Computed values

Calculations on RbSc2Cl7 (Cmmm, No. 65) ((001) plane strained biaxially by -1.5%) with DFT (r2SCAN) yield a maximum first-shell Rb–neighbour separation r_max of 3.438 Å and a strain perpendicular to the (001) plane of 0.477 %.
Calculations on RbTlPdF3Br (Pm, No. 6) ((001) plane strained biaxially by +2%) with DFT (r2SCAN) yield a maximum first-shell Rb–neighbour separation r_max of 2.935 Å and a strain perpendicular to the (001) plane of -1.450 %.